Calculated properties

Mg₂Ge in P4/nmm, tetragonal by DFT (LDA) → DOS near E_F (about ±0.2 eV) 0.285 states/eV per atom
HfWGe₂Si₂ in P4mm, tetragonal by DFT-PBEsol → DOS near E_F (about ±0.2 eV) 0.287 states/eV per atom, VRH shear modulus G 127.8 GPa, modulus of elasticity (Hill average) 304.9 GPa, c11 279.4 GPa, c12 115.8 GPa, c13 98.82 GPa
orthorhombic NiGe in Pnma, orthorhombic, +0.8% biaxial strain in the (010) plane by mBEEF → DOS near E_F (about ±0.2 eV) 0.312 states/eV per atom
YPd2Al in R-3m by DFT-r2SCAN → DOS near E_F (about ±0.2 eV) 0.502 states/eV per atom, average Fermi velocity 6.428 10⁵ m/s, intraband plasma frequency ω_p (isotropic average) 6.288 eV, ħω_p,ab 6.965 eV, intraband plasma energy for polarisation parallel to the c axis 4.645 eV, bulk resistivity × MFP, directional mean 9.817 10⁻¹⁶ Ω m²
half-Heusler ScPtSn by DFT-r2SCAN → DOS near E_F (about ±0.2 eV) 0.832 states/eV per atom, average Fermi velocity 3.839 10⁵ m/s, intraband plasma frequency ω_p (isotropic average) 4.334 eV, bulk resistivity × MFP, directional mean 11.97 10⁻¹⁶ Ω m²
SnPtS₂Te₂ in P2/m, monoclinic by optB88-vdW → DOS near E_F (about ±0.2 eV) 0.132 states/eV per atom, VRH shear modulus G 19.57 GPa, modulus of elasticity (Hill average) 49.41 GPa, ν_H 0.262, longitudinal wave speed c_L in a polycrystal 3.032 km s⁻¹, v_t (polycrystal) 1.722 km s⁻¹
BaMgRh₂N₂ in P4/mmm, tetragonal, on the lattice of CaMgRh2N2 by DFT-HSE06 → DOS near E_F (about ±0.2 eV) 0.390 states/eV per atom
La₂NiP₂ in I4/mmm, tetragonal by r2SCAN+rVV10 → DOS near E_F (about ±0.2 eV) 0.260 states/eV per atom
BaCaAg₂Sn₂ in Imm2, orthorhombic, -2.25% biaxial strain in the (100) plane by r2SCAN+SOC → DOS near E_F (about ±0.2 eV) 0.268 states/eV per atom, elastic strain energy 7.057 meV atom⁻¹, mean in-plane stress (negative in compression) -1.884 GPa
Ta₂Os in P3̄m1, trigonal by r2SCAN-L → DOS near E_F (about ±0.2 eV) 0.380 states/eV per atom
B19′ NiTi, +1.2% shear strain between [100] and [010] by DFT-PBEsol (remark: doubtful: it relaxed to a cell whose proportions differ from the given one's by over 8%) → DOS near E_F (about ±0.2 eV) 0.690 states/eV per atom, average Fermi velocity 2.081 10⁵ m/s, elastic strain energy 0.561 meV atom⁻¹, τ_shear 1.113 GPa
MgTiTa in P4/nmm by WC → DOS near E_F (about ±0.2 eV) 0.952 states/eV per atom